Computed values

Calculations on Heusler LuCu2In in Fm-3m with r2SCAN yield a 300 K resistivity of 8-nm-wide square nanowires calculated with the r²SCAN functional of 26.1 μΩ cm.